Calculated properties

## centrosymmetric orthorhombic (Pbcn) HfO2 with Sr dopants on 6.25% and Mo dopants on 6.25% of the metal sites, stress-free, Hf28Sr2Mo2O64 SQS supercell, one configuration
r2SCAN+rVV10 results
effective coordination number around Sr: 6.6
average bond length of Sr: 2.423 Å
effective coordination number around Hf: 5.7
average bond length of Hf: 2.083 Å
effective coordination number around Mo: 5.1
average bond length of Mo: 1.887 Å

## HfO2 with the monoclinic P21/c structure and dual cation substitution by Sr (6.25%) and W (6.25%), stress-free, Hf28Sr2W2O64 SQS supercell, one configuration
r2SCAN+rVV10 results
effective coordination number around Sr: 6.7
average bond length of Sr: 2.365 Å
effective coordination number around Hf: 6.6
average bond length of Hf: 2.125 Å
effective coordination number around W: 6.2
average bond length of W: 1.969 Å

## Sr-substituted polar orthorhombic Hf0.5Zr0.5O2 with Sr on 3.12% of cation sites and 1.56% of the O sites vacant to compensate it, on a (111) polar-phase template at -2% epitaxial strain, in its own energetically favored orientation, one Zr16Hf15SrO63 quasirandom configuration
r2SCAN+rVV10 results
effective coordination number around Sr: 6.3
average bond length of Sr: 2.425 Å
effective coordination number around Hf: 6.7
average bond length of Hf: 2.114 Å
effective coordination number around Zr: 6.7
average bond length of Zr: 2.130 Å